Calculated properties

Ba$_3$Y$_2$O$_6$ (space group I4/mmm)
functional: r2SCAN
remark: without LO-TO splitting
highest zone-center phonon: 572 cm⁻¹

CsSn$_2$I$_5$ (space group Cmmm)
functional: r2SCAN+rVV10
remark: without LO-TO splitting
highest zone-center phonon: 110 cm⁻¹